First-principles data

gas-phase reaction AlH(CH3)(NH2) + NH3 → AlH(NH2)2 + CH4
functional: r2SCAN-D4//ωB97X-D3(BJ)
ΔH of reaction at 298 K: -92.8 kJ/mol

the gas-phase abstraction Sc(Me-amd)3 + CH3 → Sc(CH3NC(CH3)NCH2)(Me-amd)2 + CH4, Me-amd: N,N'-dimethylacetamidinate
functional: r2SCAN-D4//ωB97X-D3(BJ)
remark: the same calculation in ωB97M-V missed its lab check on transition metals' reaction enthalpies
ΔH of reaction at 298 K: -83.8 kJ/mol

the gas-phase protolysis Ti(CH3)Cl3 + HCOOH → Ti(HCOO)(CH3)Cl2 + HCl
functional: PW6B95-D3(BJ)//ωB97X-D3(BJ)
remark: the same calculation in ωB97M-V missed its lab check on transition metals' reaction enthalpies
ΔH of reaction at 298 K: 18.3 kJ/mol

silyl-transfer reaction ReCl5 + SiH2Cl2 → Re(SiHCl2)Cl4 + HCl in the gas phase
functional: PBE0-D3(BJ)//ωB97X-D3(BJ)
remark: not checked against measurements; strong spin-orbit coupling is left out; an atom bridges the metal and another atom in the product
ΔH of reaction at 298 K: 30.2 kJ/mol

gas-phase reaction In(NH2)2Cl + NH3 → In(NH2)3 + HCl
functional: r2SCAN-D4//ωB97X-D3(BJ)
ΔH of reaction at 298 K: 116.6 kJ/mol

gas-phase silylation MgCp2 + SiH4 → Mg(SiH3)Cp + CpH
functional: PBE0-D3(BJ)//ωB97X-D3(BJ)
remark: not checked against measurements
ΔH of reaction at 298 K: 115.7 kJ/mol

gas-phase reaction GeH4 + HBr → GeH3Br + H2
functional: ωB97M-V//ωB97X-D3(BJ)
ΔH of reaction at 298 K: -60.7 kJ/mol
ΔrG(100 °C, 1 bar): -57.1 kJ/mol
ΔrG(200 °C, 1 bar): -56.5 kJ/mol
ΔrG(300 °C, 1 bar): -56.1 kJ/mol
ΔrG(400 °C, 1 bar): -55.8 kJ/mol

gas-phase ligand exchange Al(CH3CH(CH3)O)(CH3)2 + GeH4 → AlH(CH3)2 + GeH3OCH(CH3)2
functional: CCSD(T)//ωB97X-D3(BJ)
remark: not checked against measurements
ΔH of reaction at 298 K: 121.5 kJ/mol

ligand-exchange pathway from ZrF4 + SiH2I2 to ZrF3I + SiH2FI in the gas phase
functional: r2SCAN-D4//ωB97X-D3(BJ)
remark: not checked against measurements
ΔH of reaction at 298 K: -16.8 kJ/mol

ligand-exchange pathway from WH3F3 + SiH4 to WH4F2 + SiH3F in the gas phase
functional: r2SCAN-D4//ωB97X-D3(BJ)
remark: not checked against measurements
ΔH of reaction at 298 K: 7.3 kJ/mol

ligand-exchange pathway from HfH2F2 + SiH4 to HfH3F + SiH3F in the gas phase
functional: PW6B95-D3(BJ)//ωB97X-D3(BJ)
remark: not checked against measurements
ΔH of reaction at 298 K: 120.0 kJ/mol

insertion reaction CuCl + SiHCl → Cu(SiHCl2) in the gas phase
functional: CCSD(T)//ωB97X-D3(BJ)
remark: the same calculation in ωB97M-V missed its lab check on transition metals' reaction enthalpies
ΔH of reaction at 298 K: -217.4 kJ/mol

gas-phase reaction WBr5 + PH3 → W(PH2)Br4 + HBr
functional: PW6B95-D3(BJ)//ωB97X-D3(BJ)
remark: the same calculation in ωB97M-V missed its lab check on transition metals' reaction enthalpies; strong spin-orbit coupling is left out
ΔH of reaction at 298 K: 32.6 kJ/mol

the gas-phase oxidative addition Rh(acac) + HF → RhH(acac)F, acac: acetylacetonate
functional: PBE0-D3(BJ)//ωB97X-D3(BJ)
remark: the same calculation in ωB97M-V missed its lab check on transition metals' reaction enthalpies; a ground state's spin is unsure
ΔH of reaction at 298 K: -83.2 kJ/mol

gas-phase reaction Hf(OH)Cl3 + H2O → Hf(OH)2Cl2 + HCl
functional: PW6B95-D3(BJ)//ωB97X-D3(BJ)
remark: the same calculation in ωB97M-V missed its lab check on transition metals' reaction enthalpies
ΔH of reaction at 298 K: 21.8 kJ/mol

the gas-phase ligand exchange Ti(N(CH3)2)2Cl2 + Si2H6 → TiH(N(CH3)2)Cl2 + CH3N(CH3)SiH2SiH3
functional: ωB97M-V//ωB97X-D3(BJ)
remark: not checked against measurements
ΔH of reaction at 298 K: 79.3 kJ/mol
ΔrG(100 °C, 1 bar): 67.6 kJ/mol
ΔrG(200 °C, 1 bar): 64.4 kJ/mol
ΔrG(300 °C, 1 bar): 61.3 kJ/mol
ΔrG(400 °C, 1 bar): 58.2 kJ/mol